crystal, system, method, remark, result
an interstitial O2 molecule in amorphous InGaZnO4, mean over sites beside voids, DFT-r2SCAN, "a learned potential made the glass; not checked against measurements, and a related check on crystals missed", (2-/0) thermodynamic transition level below the conduction band edge 0.40 eV; (-/0) thermodynamic transition level below the conduction band edge 0.55 eV; (2-/-) thermodynamic transition level below the conduction band edge 0.24 eV
N occupying the oxygen site in amorphous 1:4:1 In-Ga-Zn oxide, "at an O site originally bonded to Ga at 1.91 Å, Zn at 1.92 Å, In at 2.44 Å", DFT-HSE06, "a learned potential made the glass; not checked against measurements, and a related check on crystals missed; the RPA puts such levels lower in energy; one site in one model", (-/+) thermodynamic transition level below the conduction band edge 1.07 eV
"H_i defect in amorphous In-Ga-Zn oxide, cation ratio In:Ga:Zn = 3:2:1", mean over sites, DFT-r2SCAN, a learned potential made the glass; not checked against measurements; the RPA puts such levels lower in energy, thermodynamic transition level (+1/-1) below EC (only the hydride considered at q = -1) -1.17 eV
"self-trapped holes (peroxide, charge state +2) in amorphous In-Zn-O (In:Zn = 1:5)", "on atoms within a few Å of an O site at the top of the valence band, originally bonded to Zn at 1.97 Å, Zn at 1.98 Å, Zn at 2.09 Å, In at 2.10 Å", DFT-r2SCAN, "a learned potential made the glass; not checked against measurements, and a related check on crystals missed; one site in one model; the holes would rather be in the valence band", (0/2+) thermodynamic transition level below the conduction band edge 1.23 eV; (0/2+) thermodynamic transition level above the valence band edge -0.24 eV
interstitial H in amorphous In-Ga oxide (In:Ga = 2:1), 180-atom sample no. 8, DFT-r2SCAN, a learned potential made the glass; not checked against measurements; the RPA puts such levels lower in energy; the trap may ionise in a larger cell, "defect level +1/-1 below EC (positive = below the CBM), with each charge state at its minimum-energy site -1.02 eV"
F on O's site in amorphous In-Ga-Zn oxide (In:Ga:Zn = 2:1:1), "at an O site originally bonded to Ga at 1.87 Å, In at 2.05 Å, In at 2.14 Å", HSE06 (relaxed in HSE06), a learned potential made the glass; not checked against measurements; one site in one model; includes a lasting rearrangement of the glass, (-/+) thermodynamic transition level below the conduction band edge -0.40 eV
N occupying the oxygen site in amorphous 1:1:2 In-Ga-Zn oxide, "at an O site originally bonded to Ga at 1.84 Å, Ga at 1.88 Å, Zn at 1.97 Å", HSE06 (relaxed in HSE06), "a learned potential made the glass; not checked against measurements, and a related check on crystals missed; the RPA puts such levels lower in energy; one site in one model; includes a lasting rearrangement of the glass", (-/+) thermodynamic transition level below the conduction band edge 0.52 eV
Cl occupying the oxygen site in amorphous 1:3:2 In-Ga-Zn oxide, "at an O site originally bonded to Ga at 1.84 Å, Zn at 1.98 Å, Ga at 2.01 Å, Zn at 2.16 Å", HISS, "a learned potential made the glass; not checked against measurements; one site in one model; the ion has left its site, so it's more like an interstitial near a neutral vacancy; a lower form of another sort isn't counted", (-/+) thermodynamic transition level below the conduction band edge 0.06 eV